Calculated properties

r2SCAN gives Y2NbB6 (P6/mmm) an average net Bader charge per Y atom of 1.62 e, an average net Bader charge per Nb atom of 1.29 e and an average net Bader charge per B atom of -0.75 e.
r2SCAN+U gives rhombohedral Y2NiCoO6 (R-3, #148) a valence band effective density of states Nv at 300 K of 5.3e+19 cm^-3, a spacing between the uppermost valence band and the next one of like spin of 0.16 eV and an energy separation between the spin-up and spin-down valence-band maxima of 0.74 eV.
r2SCAN predicts that orthorhombic Ag2In3Ga9 (Immm, #71) has an electric field gradient (EFG) Vzz at silver nuclei of 3.17 ×10²¹ V/m² and a silver electric field gradient (EFG) asymmetry parameter of 0.77.
r2SCAN predicts that LaTa4N6 (Cmcm) has a reflectivity at 450 nm of 35 %, a reflectivity at 550 nm of 54 %, a reflectivity at 633 nm of 60 % and a reflectivity at 650 nm of 61 %.